Si–H bond of SiH(GeH3)2–H, a SiGe cluster model, cleaved by water with H3PO4 assisting, in water, 3 extra explicit H2O, [etchant] = 1 M, direct route, no adduct by ωB97M-V/SMD//B3LYP-D4 (remark: this method missed its lab check) => gas-phase electronic energy component of the Gibbs free energy of activation at 25 °C 93.1 kJ mol⁻¹, contribution of implicit solvation to the free energy of activation at 25 °C -4.5 kJ mol⁻¹, vibrational zero-point term in the activation Gibbs energy at T = 25 °C -3.9 kJ mol⁻¹, thermal enthalpy contribution to the Gibbs free energy of activation at 25 °C -0.7 kJ mol⁻¹, contribution of the entropy of activation to ΔG‡ at 25 °C (−TΔS‡) 55.3 kJ mol⁻¹
aqueous Si–Ge hydrolysis (cluster: Si(OH)3-GeH3, model for: SiGe, reagent: H2O, assisting species: NH3), associative attack at 1 molar etchant, with 3 more water molecules included explicitly by ωB97M-V/SMD//B3LYP-D4 (remark: this method missed its lab check; ωB97M-V's barriers for Ge and SiGe are far above those from measured etch rates) => gas-phase electronic energy component of the Gibbs free energy of activation at 25 °C -55.5 kJ mol⁻¹, contribution of implicit solvation to the free energy of activation at 25 °C 43.0 kJ mol⁻¹, vibrational zero-point term in the activation Gibbs energy at T = 25 °C 13.4 kJ mol⁻¹, thermal enthalpy contribution to the Gibbs free energy of activation at 25 °C -2.8 kJ mol⁻¹, contribution of the entropy of activation to ΔG‡ at 25 °C (−TΔS‡) 60.1 kJ mol⁻¹